formula, system, theory, remark, a_iso(¹⁴N) [MHz], axial part b of the ¹⁴N hyperfine interaction (A∥ = a_iso + 2b) [MHz]
β-silicon nitride, "O-O pair (O_i–O_N), charge 0, spin 1/2, on the N site with 3 Si at a mean 1.73 Å, about Cs symmetry, nucleus: N with 3 Si at 1.77 Å, 2.22 Å from the atom with the most spin", r2SCAN on HSE06 geometries, in a test radical the isotropic part was over 25% off the all-electron value, 26.3, 16.5